First-principles data

formula, space group, theory, E_f [eV atom⁻¹]
Au₈HfSrSb₄, C2/m, PBE, -0.2
ordered AlAs₀.₅Sb₀.₅, P4̄m2, RPBE, -0.3
TiSi2N4, Cc, PBE, -1.0
NaLiTaNbO6, R3, SevenNet-l3i5+D3(BJ) (machine-learned potential), -2.6
PbGaY, P6̄2m, PET-OMAD-S (machine-learned potential), -0.4
ScBSF4, F-43m, SevenNet-0 (machine-learned potential), -2.3
VZrSr₂S₆, P3̄m1, SevenNet-0 (machine-learned potential), -1.5
KCaLuH6, P-6m2, SevenNet-0 (machine-learned potential), -0.4
Sn₂In₂Au, I4mm, PET-OMAD-S (machine-learned potential), -0.1
ordered InCl₀.₅I₀.₅, Amm2, rVV10, -0.9
Zr₂LaNaO₆, Cm, PBEsol, -3.2
NiCoMo₂Si₂, R3̄m, PBEsol, 0.0